Computed values

We ran optB86b-vdW on a parallel-stacked MoSi2N4 bilayer on the sliding path from AbBcBbA BcCaCcB to AbBcBbA CaAbAaC stacking (layers pressed together at 8 GPa, registry given from bottom to top, anions as capital letters) (remark: the same calculation in r2SCAN+rVV10 missed its lab check) and found that its Frenkel–Kontorova width of a shear-type domain wall is 4.00 nm.